{"compound": "Ge2TeSe", "system": "two-dimensional structure", "method": "PET-OMAD-S (machine-learned potential)", "mixing energy relative to isostructural GeTe and GeSe sheets [meV/atom]": 4.594}